DFT results

BaZrO3 (space group No. 221), (110) surface plane, cubic perovskite structure, 17.8 Å slab, with a stepped cut in a cell of 5.95 × 8.41 Å, for the outermost O atom | r²SCAN | net Bader charge -1.32 e | shortest O-Zr interatomic distance 1.92 Å